DFT results

| formula | symmetry | system | method | theoretical band gap [eV] | experiment |
|---|---|---|---|---|---|
| Zr2S3Se | Pm | - | rVV10 | 0.62 | - |
| orthorhombic Ca4NPTe | Cmcm | on the lattice of Ca4NAsTe | DFT-HSE06 | 1.59 | - |
| rhombohedral CdNiC2O6 | R-3 | - | DFT-HSE06 | 5.09 | - |
| orthorhombic BaSr2O3 | Cmcm | - | GW (G0W0@r2SCAN) | 4.18 | - |
| TiTaNbIr | F-43m | -1.5% biaxial strain in the (001) plane, other dimensions held | WC | 0.00 | - |
| RbMgAsCl6 | P312 | - | sX-LDA | 4.15 | - |
| rhombohedral NaPt2S3 | R-3m | - | GW (G0W0@HSE06) | 2.20 | - |
| monoclinic At2Br | C2 | - | LDA (VWN) | 0.66 | - |
| monoclinic Pt2Si2S5O | Cm | - | DFT-HSE06 | 2.49 | - |
| InWN3 | P21/m | - | DFT-PBEsol | 1.15 | - |
| orthorhombic YCuZn | Cmcm | on the lattice of YPdZn | HISS | 0.00 | - |
| rhombohedral LaFeAl4Ge2 | R-3m | - | DFT-r2SCAN | 0.00 | - |
| hexagonal CdS (cadmium sulfide) | P63mc | at 1.5 GPa | PBE0 | 2.89 | CdS (phase not stated) at ambient pressure: band gap = 2.43 eV (298 K, direct, bulk value) |
| cubic Ba4Zr3PbO12 | Im-3m | - | GW (G0W0@HSE06) | 4.20 | - |
| trigonal CsGeSbCl6 | P312 | - | DFT-HSE06 | 3.93 | - |
| trigonal Nb2Mo2SSe7 | P3m1 | - | DFT-HSE06 | 0.00 | - |